DFT (r2SCAN) predicts that Cs3Ca2PaO6 (C2/m) has a splitting of the top two valence bands of 0.01 eV.

r2SCAN+rVV10 gives C6H8O6U (P-1) an electron density-of-states effective mass of 34 mₑ, an effective DOS N<sub>c</sub> (T = 300 K) of 5e+21 per cm³, an energy separation between the two lowest conduction bands of 0.05 eV, a hole effective mass m<sub>p</sub>* of 22 mₑ, a density of states effective mass of holes of 16 mₑ and a N<sub>v</sub> at room temperature of 1.5e+21 per cm³.

DFT (r2SCAN) gives YZrCu3 (Cmcm) an Y 4d contribution to N(E<sub>F</sub>) in states per eV per Y atom of 0.87, a Zr 4d contribution to N(E<sub>F</sub>) in states per eV per Zr atom of 1.47 and a Cu 3d contribution to N(E<sub>F</sub>) in states per eV per Cu atom of 0.098.

r2SCAN shifted to the HSE06 gap predicts that SnNb(PO<sub>4</sub>)<sub>2</sub> (C2/m) has a n(589 nm) at 15° from the b axis of 1.91, an index of refraction at 32° to the a-axis for a wavelength of 589 nm of 1.93 and a refractive index at 589 nm at 31° to the c axis of 2.00.

hybrid DFT (HSE06) gives CsFePaO5 (C2/c) a magnitude of the largest Fe magnetic moment within atomic spheres of 3.12 μ_B.

DFT (r2SCAN) gives Ca<sub>2</sub>Ag<sub>4</sub>ZnGa<sub>3</sub> (P-4m2) a shortest Ag–Ga distance of 2.54 Å, a shortest Ag–Zn distance of 2.63 Å and a shortest Ca–Ga distance of 3.26 Å.

r2SCAN+rVV10 gives Ag<sub>2</sub>BeSnTe<sub>4</sub> (I-42m) an Ag 4d contribution to N(E<sub>F</sub>) in states per eV per Ag atom of 0.024, a Sn 5s contribution to N(E<sub>F</sub>) in states per eV per Sn atom of 0.037, a Sn 5p contribution to N(E<sub>F</sub>) in states per eV per Sn atom of 0.003, a Te 5s contribution to N(E<sub>F</sub>) in states per eV per Te atom of 0.003 and a Te 5p contribution to N(E<sub>F</sub>) in states per eV per Te atom of 0.081.

DFT (r2SCAN) gives Ba<sub>2</sub>Ir<sub>12</sub>Si<sub>7</sub> (P-6) a formation energy per atom of -0.63 eV/atom.

DFT (r2SCAN) gives Y<sub>5</sub>O<sub>4</sub>(TeO<sub>3</sub>)<sub>2</sub>Br<sub>3</sub> (C2/m) a m<sub>h</sub>* along b of 2.3 mₑ, a m<sub>h</sub>* (13° from a) of 5.1 mₑ and a m* of holes at 13° from the normal to (001) of 6.5 mₑ.

r2SCAN+rVV10 predicts that YCu<sub>2</sub>Te<sub>3</sub> (C2/m) has a DOS at the Fermi level of 0.42 per eV per atom.

DFT (r2SCAN) predicts that Mg2CuAu8 (Immm) has a bare plasma frequency ω<sub>pl</sub> of 6.26 eV, a v<sub>F</sub>,rms of 9.74 ×10⁵ m/s, a resistivity–mean free path product (ρλ) of 12.9 ×10⁻¹⁶ Ω m², a smallest intraband plasma frequency of 5.55 eV, a largest intraband plasma frequency of 6.77 eV and a resistivity × MFP along the best axis of 11.3 ×10⁻¹⁶ Ω m².

DFT (r2SCAN) gives A15 Nb<sub>3</sub>Bi a free-carrier plasma energy without interband screening of 2.21 eV, a lowest plasmon energy of 19.89 eV, a solar absorptivity of the opaque material of 40 %, a luminous transmittance of a 10 nm thick film of 14 % and an average imaginary part of the interband relative permittivity (800–2500 nm) of 48.

DFT (r2SCAN) gives PuSi2 (I41/amd) a largest sphere-integrated spin magnetisation of 4.99 μ_B.

r2SCAN+rVV10 predicts that TlAlThS4 (P21/m) has a principal EFG component V<sub>zz</sub> at the Th site of 32.6 ×10²¹ V/m², an EFG asymmetry parameter η at the Th site of 0.65, a modulus of the thorium nuclear quadrupole coupling e²Qq/h of 2454 MHz and a highest NQR transition frequency for Th of 688 MHz.

r2SCAN+rVV10 shifted to the HSE06 gap gives Cs2Br5Cl12 (C2/m) a computed absorption edge offset above E<sub>g</sub> of 0.00 eV, an energy at which direct absorption first reaches 10 per micrometre of 0.79 eV, a direct absorption coefficient at 589 nm of 3.6 per μm and an ideal solar conversion efficiency of a 0.5 micron thick PV cell without phonon-assisted absorption of 19.9 %.

DFT (r2SCAN) predicts that AlIrF<sub>6</sub> (R-3) has an effective mass of conduction electrons within the a–b plane of 6.0 mₑ and a m<sub>e</sub>* along c of 2.9 mₑ.